With r2SCAN molecular dynamics, we obtain for one impact of a neutral 50 eV Ar atom on low-cristobalite SiO2(101) carrying 4.9 non-geminal silanols per nm² (incident along the normal, aimed at a point 0.1 Å from the highest Si atom, on a line that passes 0.87 Å from O at the top and 1.68 Å from H 0.1 Å above the top, slab at 0 K, depths below the host's highest atom, negative above it) (remark: one trajectory, not a mean) a kinetic energy of the impinging particle at a simulation time of 27.4 fs of 11.58 eV, a kinetic energy of the impinging particle at a simulation time of 37 fs of 3.19 eV, a kinetic energy of the impinging particle at a simulation time of 65.1 fs of 4.49 eV, a kinetic energy of the impinging particle at a simulation time of 91.9 fs of 4.32 eV, a kinetic energy of the impinging particle at a simulation time of 133.4 fs of 4.27 eV and a kinetic energy of the impinging particle at a simulation time of 161 fs of 4.32 eV.